Calculations on AgAu3Hg4Se2S2 (P1) with r²SCANh (remark: doubtful: it includes the strain energy of another functional's geometry) yield an alloy formation enthalpy from the P-1 parent compounds AgAu3Hg4S4 and AgAu3Hg4Se4 of 1.233 meV per atom.
With SOGGA, we obtain for AgAu3Hg4Se3S (P1) (remark: doubtful: it includes the strain energy of another functional's geometry) an alloy formation enthalpy from the P-1 parent compounds AgAu3Hg4S4 and AgAu3Hg4Se4 of 2.265 meV per atom.